r2SCAN meta-GGA run on orthorhombic Fe2CoNi5 (Pbam) finished: unit-cell edge length a = 4.980 Å, lattice constant b = 9.969 Å, c-axis length = 3.497 Å
r2SCAN meta-GGA run on MoSSe, Sb substituting for Se in a sheet, 1 in 12 finished: total spin magnetic moment of the cell = 1 Bohr magnetons, largest on-site spin moment = 0.217 Bohr magnetons
r²SCANh run on orthorhombic ordered Hf0.5Ti0.5Se2 (Imma), Ti(Hf)^{0} defect, supercell of 24 atoms finished: calculated largest energy gap near the Fermi level = 0.213 eV, calculated highest occupied to lowest unoccupied eigenvalue gap = 0.213 eV
r²SCAN+SOC run on orthorhombic La3Pd2Au3 (Cmcm), (010) facet, film thickness 10.5 Å finished: work function Φ = 2.84 eV
SevenNet-l3i5 (machine-learned potential) run on monoclinic Ba6PN2 (C2/m) finished: volume per atom = 41.2 Å3/atom
SG4 run on rhombohedral Sc4C2F (R-3m) finished: D(E) averaged from about 0.4 eV below to about 0.4 eV above E_F = 0.598 states/eV per atom
SCAN run on cubic NbAl3 (Pm-3m) finished: D(E) averaged from about 0.4 eV below to about 0.4 eV above E_F = 0.467 states/eV per atom
HSE06 hybrid DFT run on monoclinic MgCd2Zn4O7 (Cm), Vac(O)^{0} defect (site 4 of 7), vs. pure elements, 42 atoms/cell (remark: doubtful: it includes the strain energy of another functional's geometry) finished: E_form = 3.92 eV
r²SCANh run on tetragonal ordered Cd0.8Hg0.2Se0.2Te0.8 (I-4) finished: calculated energy gap = 1.23 eV
DFT-LDA run on trigonal B3P2Sb (P3m1), Te(P) defect (site 4 of 4), 1/16 substitution finished: calculated highest occupied to lowest unoccupied eigenvalue gap = 0.000 eV
rev-vdW-DF2 run on monoclinic Bi6Se4S2Te3 (Cm) finished: m_h* (harmonic average over directions) = 0.371 m_0, ΔE_mix vs. R3m Bi2Se2Te and R3m Bi2S2Te = 3.882 meV/atom
r2SCAN meta-GGA run on rhombohedral Au4Zn (R-3m) finished: calculated energy gap = 0.00 eV
r2SCAN meta-GGA run on Ag5PO4Te (P4/nmm), Sb substituting for P, 1 in 4 finished: unit-cell edge length a = 7.083 Å, c-axis length = 7.365 Å, average of the 4 shortest interatomic distances from the doping site = 1.887 Å, volumetric strain based on volume per atom = 2.500 %
DFT (PBEsol) run on monoclinic Ta2Te3 (P21/m) finished: average nearest-neighbour interatomic distance = 2.756 Å, lattice constant b = 3.534 Å, mean bond length at the Te site for 3-fold coordination = 2.789 Å
r2SCAN meta-GGA run on RbAgO2 (Cmcm), (100) surface, 7.0 Å film finished: EA = 3.44 eV
SCAN run on monoclinic Sc3BiSe4S2 (P21/m) (remark: doubtful: it includes the strain energy of another functional's geometry) finished: ΔE_mix vs. P21/m Sc3BiS6 and P21/m Sc3BiSe6 = 9.404 meV/atom
r²SCAN+rVV10 run on trigonal PdNiIn2Bi (P3m1), (11-20) facet, film thickness 8.9 Å finished: work function Φ = 4.38 eV
r²SCAN+rVV10 run on triclinic BiTaO4, Cr(Bi) defect (site 1 of 2), 1/4 substitution finished: total spin magnetic moment of the cell = 3 Bohr magnetons
DFT (PBEsol) run on rhombohedral Bi2FeAlO6 (R-3), Co(Fe) defect, 1/4 substitution (remark: not the ground state) finished: ΔE_sub = 1.32 eV
r²SCAN+SOC run on rhombohedral Hf2Zr2MoC5 (R3m), Hf(Zr)^{0} defect (site 1 of 2), supercell of 30 atoms (remark: doubtful: the cells may differ in a second way, such as a distortion that only some of them made, so their differences needn't come from the stated change) finished: D(E) averaged from about 0.4 eV below to about 0.4 eV above E_F = 0.191 states/eV per atom
HSE06+D3(BJ) run on monoclinic Sc2Bi2Sb2Te9 (Cm) finished: calculated energy gap = 0.99 eV
HSE06 hybrid DFT run on orthorhombic W2TiMoSe8 (Pmm2), Se(i)^{0} defect, vs. pure elements, 24 atoms/cell (remark: doubtful: it includes the strain energy of another functional's geometry) finished: E_form = 3.03 eV
r²SCAN+rVV10 run on trigonal Ca3RuFe2O9 (P-3m1) finished: formation energy per atom = -2.21 eV per atom
PET-OMAD-S (machine-learned potential) run on tetragonal Pt9Pd2Au (P4/mmm), Vac(Pt)^{0} defect (site 2 of 4), vs. pure elements, 24 atoms/cell finished: E_form = 1.14 eV
DFT (PBEsol) run on rhombohedral CrTiSiN (R3m), (11-20) facet, film thickness 8.7 Å finished: D(E) averaged from about 0.2 eV below to about 0.2 eV above E_F = 0.760 states/eV per atom, spin polarization P close to the Fermi level = 5.04 %, largest on-site spin moment = 0.895 Bohr magnetons
r²SCAN+rVV10 run on Sc7Ge2Te2 (Imm2), (010) surface, 6.9 Å film finished: D(E) averaged from about 0.2 eV below to about 0.2 eV above E_F = 1.110 states/eV per atom
DFT (PBEsol) run on tetragonal La2Au2Al (P4/mbm), (101) facet, film thickness 10.8 Å finished: D(E) averaged from about 0.2 eV below to about 0.2 eV above E_F = 0.741 states/eV per atom
DFT (PBEsol) run on tetragonal perovskite KNbO3, Mo(Nb) defect, 1/6 substitution finished: unit-cell edge length a = 3.977 Å, c-axis length = 3.972 Å, average of the 6 shortest interatomic distances from the doping site = 1.943 Å, volumetric strain based on volume per atom = -1.959 %
r2SCAN meta-GGA run on trigonal Nb3CrAl2C2 (P3m1), Vac(C)^{0} defect (next to 6 Nb), vs. pure elements, 32 atoms/cell finished: E_form = 2.37 eV
DFT (PBEsol) run on tetragonal LaCuZnGa2 (I-4m2), Cu(Ga)^{0} defect, vs. pure elements, 25 atoms/cell finished: E_form = 1.08 eV
DFT (PBEsol) run on trigonal NbS (P3m1), Cd(Nb) defect, 1/18 substitution finished: ΔE_sub = 2.66 eV
r2SCAN meta-GGA run on hexagonal Ni2Ge (P-62m) finished: D(E) averaged from about 0.4 eV below to about 0.4 eV above E_F = 0.426 states/eV per atom